Simulation summary

CsKPbO$_3$ (P2$_1$/m, No. 11) by SevenNet-0 (machine-learned potential) → incompressibility 30 GPa
Ga$_6$Te$_2$SSe$_3$ (P321, No. 150) by PET-OMAD-S+D3(BJ) (machine-learned potential) → incompressibility 36 GPa
VTaC$_2$ (P4/mmm, No. 123) by PBEsol → incompressibility 329 GPa
Mg$_2$SnGeN$_4$ (Pc, No. 7) by PBEsol → incompressibility 139 GPa
Co8AsP3 (Pm) by PET-OMat-S (machine-learned potential) → incompressibility 190 GPa
trigonal Zn3SSeTe (P3m1, no. 156) by Stillinger-Weber (force field) → incompressibility 91 GPa
In5GaAsP2Sb3 (Pm) by PET-MAD-S 1.6 (machine-learned potential) → incompressibility 52 GPa
Na2BrCl (P4/mmm) by PBE → incompressibility 22 GPa
SnSi5 (Imm2) by PET-OMat-S (machine-learned potential) → incompressibility 75 GPa
ScAlN$_2$ (P4/mmm, No. 123) by LDA → incompressibility 243 GPa
K4Ag2SbBi (Amm2) by PET-MAD-S 1.6 (machine-learned potential) → incompressibility 17 GPa
Hg$_2$SSe (P6$_3$mc, No. 186) by Stillinger-Weber (force field) → incompressibility 59 GPa
AuCuSn2 (Imm2) by MACE-MPA-0 (machine-learned potential) → incompressibility 71 GPa
In$_2$Ga$_4$ScAlO$_{12}$ (P1, No. 1) by MACE-MPA-0 (machine-learned potential) (remark: doubtful: it relaxed to a cell whose proportions differ from the given one's by over 8%) → incompressibility 130 GPa
Na$_6$B$_2$Se$_5$S (P1, No. 1) by PET-OMat-S (machine-learned potential) → incompressibility 15 GPa
vacancy-ordered double perovskite Rb$_2$SnCl$_6$ by r2SCAN → incompressibility 14 GPa